Simulation summary

| Formula | Space group | Case | Functional | Remark | Result |
|---|---|---|---|---|---|
| monoclinic CuBSSe | Cc | - | HSE06 | - | effective mass of electrons 0.39 mₑ |
| monoclinic Cs2KRbAu2P2 | Pm | - | HISS+SOC | - | atomic volume 32.6 Å³ per atom |
| orthorhombic TiMoPtAl5 | Pmm2 | - | mBEEF | - | density of states within about 0.2 eV of the Fermi energy 0.530 states/eV per atom |
| rhombohedral Y2ZnGeO6 | R-3 | - | MS1 | doubtful | hole effective mass m_h* harmonically averaged over directions 1.575 mₑ |
| hexagonal CePdSb | P63/mmc | - | LDA | - | formation energy per atom -0.90 eV per atom |
| VMnIrNi | Pmmm | -2% uniaxial strain along [100] | MACE-MPA-0 (machine-learned potential) | - | atomic volume 12.6 Å³ per atom |
| MgZnSe2 | R3m | - | PBEsol+U | - | calculated E_g (direct) 1.859 eV |
| orthorhombic HfNb4 | Fmmm | - | PET-MAD-S 1.6 (machine-learned potential) | - | atomic volume 18.9 Å³ per atom |
| tetragonal Mg2HgCd2S5 | I-4m2 | at 1.5 GPa | HSEsol | - | calculated electronic band gap 2.07 eV |
| CoPt3O6 | Cmmm | - | GGA-PBEsol | not the ground state | minimum optical phonon frequency ω_min at the Γ point (imaginary modes negative) 107.5 1/cm |
| rhombohedral K2LaTlI6 | R3 | on the lattice of K2YTlI6 | HISS | - | calculated E_g (direct) 4.242 eV |
| kesterite Ag2ZnSiS4 | - | +0.8% uniaxial strain along [110] | HSE06 | - | minimum optical phonon frequency ω_min at the Γ point (imaginary modes negative) 36.91 1/cm |